Computed values

Hf2O, (001) film, about 8 Å thick, with Ti for the outermost Hf; hybrid DFT (HSE06); work function: 3.29 eV
Mo3VSe7Te [No. 8], free-standing 2D crystal, 1-layer slab; r2SCAN+D3(BJ) (remark: doubtful); work function: 5.57 eV
La-Hg compound LaHg2, (11-20) surface slab, about 8 Å thick, with copper in place of the outermost mercury; DFT (r2SCAN); work function: 3.18 eV
(111)-oriented AuCu3-type TbTl3 surface, 5.4 Å thick layer; DFT (PBEsol) (remark: not the ground state); work function: 3.48 eV